With HISS, we obtain for a lattice vacancy paired with a Li interstitial defect in diamond cubic Si (net spin 2 μB at charge +1 and 3 μB at charge 0) (remark: the spin is unsure; such barriers missed their lab check, and real ones can be far lower) a ΔE_b for e⁻ capture (Marcus), initial charge state +1 of 1.36 eV, a classical barrier to hole trapping by the defect in charge state 0, from configuration-coordinate curves of 0.06 eV and a Marcus barrier for valence-band hole capture by the 0 charge state of 0.04 eV.
Calculations on an O interstitial defect in α-GaN (net spin 1 μB at charge +1 and 0 μB at charge 0) with DD-r²SCAN (remark: the same atoms are lower as another defect; other motions may carry the capture; such barriers missed their lab check, and real ones can be far lower) yield a ΔE_b for e⁻ capture (Marcus), initial charge state +1 of 0.28 eV.
With r2SCAN, we obtain for substitutional Pd on the Hf site in monoclinic HfO2 (No. 14) (net spin 1 μB at charge -1 and 0 μB at charge -2, in a metastable form at charge -2) (remark: a lower electronic state was found; the host also self-traps holes; such barriers missed their lab check, and real ones can be far lower) a Marcus barrier for valence-band hole capture by the -2 charge state of 0.88 eV.
With HISS, we obtain for a Rh interstitial defect in 4H-CSi (net spin 1 μB at charge +2 and 2 μB at charge +1) (remark: the spin is unsure; the carrier changes its orbital on the way; such barriers missed their lab check, and real ones can be far lower) a ΔE_b for e⁻ capture (Marcus), initial charge state +2 of 1.78 eV and a Marcus barrier for valence-band hole capture by the +1 charge state of 0.35 eV.